Simulation summary

| compound | system | theory | remark | result |
|---|---|---|---|---|
| H interstitial in amorphous In-Sn-Zn-O (In:Sn:Zn = 4:1:1) | 150-atom supercell, sample 3 | DD-PBE0 | a learned potential made the glass; the activation energy is too high, to judge by measurements on In-Ga-Zn oxides | activation energy for long-range migration out of the deepest trap site, charge +1 1.41 eV |
| H_i defect in amorphous In-W oxide, cation ratio In:W = 14:1 | 156-atom supercell, sample 4 | DFT-HSE06 | a learned potential made the glass; the activation energy is too high, to judge by measurements on In-Ga-Zn oxides | activation energy for long-range migration out of the deepest trap site, charge +1 1.15 eV |
| H interstitial in amorphous In-Ga-Zn-O (In:Ga:Zn = 1:2:1) | 171-atom supercell, sample 3 | HISS | a learned potential made the glass; the activation energy is too high, to judge by measurements | activation energy for long-range migration out of the deepest trap site, charge +1 1.28 eV |
| interstitial H in amorphous In-Mg oxide (In:Mg = 5:1) | 145-atom sample no. 5 | DFT-HSE06 | a learned potential made the glass; the activation energy is too high, to judge by measurements on In-Ga-Zn oxides | activation energy for long-range migration out of the deepest trap site, charge +1 0.99 eV |
| interstitial H in amorphous In-Hf-Zn oxide (In:Hf:Zn = 3:1:2) | 145-atom sample no. 3 | DFT-r2SCAN | a learned potential made the glass; the activation energy is too high, to judge by measurements on In-Ga-Zn oxides | activation energy for long-range migration out of the deepest trap site, charge +1 1.22 eV |
| interstitial H in amorphous In-Si-Zn oxide (In:Si:Zn = 3:1:2) | 145-atom sample no. 4 | HISS | a learned potential made the glass; the activation energy is too high, to judge by measurements on In-Ga-Zn oxides | activation energy for long-range migration out of the deepest trap site, charge +1 1.07 eV |
| missing oxygen atom in amorphous In-Zn oxide with an In-to-Zn atomic ratio of 1:3 | 153-atom supercell, sample 1 | DD-PBE0 | a learned potential made the glass; not checked against measurements; corrected for the glass's own relaxation | activation energy for long-range migration out of the deepest trap site, charge +2 1.52 eV |
| an O vacancy in amorphous In2O3 | 180-atom sample no. 5 | HISS | a learned potential made the glass; not checked against measurements | activation energy for long-range migration out of the deepest trap site, charge +2 1.18 eV |